Compound, Space group, System, Functional, Remark, Result
Bi3 Se1 Te2, "P-3m1, #164", "Mo substituting for Bi (MoBi) (site 2 of 3), 1 in every 18 substituted", r²SCAN+rVV10, -, computed gap between the highest occupied and lowest unoccupied levels 0.000 eV
Ru1 Sn1, "Pm-3m, #221", -, r2SCAN, -, computed gap between the highest occupied and lowest unoccupied levels 0.000 eV
Cd1 Hg5 S1 Te5, "Cm, #8", -, BEEF-vdW, -, computed gap between the highest occupied and lowest unoccupied levels 0.000 eV
strontium gallate, "Ama2, #40", "N substituting for O (NO) (site 1 of 3), 1 in every 24 substituted", DD-RSH-CAM, -, computed gap between the highest occupied and lowest unoccupied levels 4.885 eV; total magnetization of the cell 1 μB; largest atomic spin magnetic moment 0.691 μB
chalcopyrite zinc tin diarsenide, -, "Ge substituting for Zn (GeZn), 1 in every 8 substituted", OFR2, -, computed gap between the highest occupied and lowest unoccupied levels 0.000 eV
Cd1 K2 Sn1, "Cmcm, #63", -, LDA, -, computed gap between the highest occupied and lowest unoccupied levels 0.043 eV
Se2 Si2 Ti1 Zr1, "P4mm, #99", -, HSE06, -, computed gap between the highest occupied and lowest unoccupied levels 0.067 eV
chalcopyrite copper indium ditelluride, -, "Ca substituting for In (CaIn), 1 in every 8 substituted", PBEsol, -, computed gap between the highest occupied and lowest unoccupied levels 0.000 eV
GaPSe4, P-42c, "Sn substituting for Ga, 1 in 4", evGW@r²SCAN, -, computed gap between the highest occupied and lowest unoccupied levels 1.065 eV
K3NiO2, P41212, "neutral Ni interstitial, 24-atom cell", HSE06, -, computed gap between the highest occupied and lowest unoccupied levels 1.682 eV; total magnetization of the cell 4 μB; largest atomic spin magnetic moment 0.929 μB
As4Se3, R-3m, "Te substituting for As (3-fold site), 1 in 16", BEEF-vdW, -, computed gap between the highest occupied and lowest unoccupied levels 0.000 eV
As8 Ga1 In7, "Cm, #8", "Cd substituting for In (CdIn) (site 4 of 5), doped with 14.3% cadmium", N12, -, computed gap between the highest occupied and lowest unoccupied levels 0.000 eV
I3 Sc2, "C2/m, #12", "Ti substituting for Sc (TiSc) (4-fold site), doped with 25% titanium", rVV10, -, computed gap between the highest occupied and lowest unoccupied levels 0.000 eV
cadmium monoxide, "R3m, #160", -, PBEsol, -, computed gap between the highest occupied and lowest unoccupied levels 0.000 eV
Cd1 Hg2 S3, "Cm, #8", -, PBEsol, -, computed gap between the highest occupied and lowest unoccupied levels 0.000 eV
InAl3N4, Pm, "neutral N vacancy (site 6 of 8), 32-atom cell", DD-PBE0, -, computed gap between the highest occupied and lowest unoccupied levels 0.000 eV
Ga2 O8 Sb1 Ta1, "Cmmm, #65", "neutral Ga vacancy (VGa), supercell of 24 atoms", RS-DDH, -, computed gap between the highest occupied and lowest unoccupied levels 2.416 eV; total magnetization of the cell 3 μB; largest atomic spin magnetic moment 0.739 μB
C7 Ge1 Si8, "Amm2, #38", "neutral C vacancy (VC) (site 4 of 4), supercell of 32 atoms", HSE06, -, computed gap between the highest occupied and lowest unoccupied levels 0.000 eV
chalcopyrite ZnGeSb2, -, "neutral Sb vacancy (VSb), supercell of 32 atoms", PBEsol, -, computed gap between the highest occupied and lowest unoccupied levels 0.000 eV
Cl3 Li6 N1, "P-3m1, #164", "neutral Cl on the N site (ClN), supercell of 40 atoms", DSH, "doubtful: a hybrid seldom loses a moment, so this one has probably kept a false state from its start", computed gap between the highest occupied and lowest unoccupied levels 0.000 eV; total magnetization of the cell 0.000 μB; largest atomic spin magnetic moment 0.000 μB
Ge5Si11, Cm, "neutral Ge vacancy (site 4 of 5), 32-atom cell", WC, -, computed gap between the highest occupied and lowest unoccupied levels 0.000 eV
Ag1 Ba1 La1 S3, "Cmcm, #63", "Sb substituting for S (SbS) (5-fold site), 1 in every 18 substituted", HSE06, -, computed gap between the highest occupied and lowest unoccupied levels 0.000 eV; total magnetization of the cell 1 μB; largest atomic spin magnetic moment 0.339 μB
Cd3 Hg3 S4 Te2, "P3m1, #156", "I substituting for Te (ITe) (site 1 of 2), 1 in every 6 substituted", PBEsol, -, computed gap between the highest occupied and lowest unoccupied levels 0.000 eV
Hg4 Mg1 Te5, "Cm, #8", "Sb substituting for Te (SbTe) (site 5 of 5), 1 in every 15 substituted", r2SCAN, -, computed gap between the highest occupied and lowest unoccupied levels 0.000 eV
In6AlAs5Sb2, P1, "neutral Cu interstitial, 28-atom cell", r²SCAN+D3(BJ), -, computed gap between the highest occupied and lowest unoccupied levels 0.000 eV
B2 Ca1 H13 N3, "P21/c, #14", "C substituting for N (CN) (site 3 of 3), 1 in every 12 substituted", LDA, -, computed gap between the highest occupied and lowest unoccupied levels 1.284 eV
PbSnSeTe, R-3m, "P substituting for Te (next to 6 Sn), 1 in 8", HSE06, -, computed gap between the highest occupied and lowest unoccupied levels 0.000 eV
Cu2 S1 Se1 Te1 Zr1, "P-1, #2", "Po substituting for Te (PoTe), 1 in every 4 substituted", PBEsol, -, computed gap between the highest occupied and lowest unoccupied levels 0.000 eV
InGa6As4Sb3, P1, "neutral Sb-on-As antisite (site 1 of 4), 28-atom cell", PBEsol, -, computed gap between the highest occupied and lowest unoccupied levels 0.000 eV
C1 Ge1 Si1 Sn1, "I212121, #24", "N substituting for C (NC), 1 in every 8 substituted", r2SCAN, -, computed gap between the highest occupied and lowest unoccupied levels 0.000 eV
platinous sulfide, "P42/mmc, #131", "Ge substituting for S (GeS), 1 in every 16 substituted", vdW-DF, "doubtful: the moment doesn't fit the electron count, so bands are partly filled on this k-mesh", computed gap between the highest occupied and lowest unoccupied levels 0.000 eV
Cd2 S2 Te1 Zn1, "P3m1, #156", "In substituting for Cd (InCd) (next to 4 S), 1 in every 8 substituted", PBEsol, -, computed gap between the highest occupied and lowest unoccupied levels 0.000 eV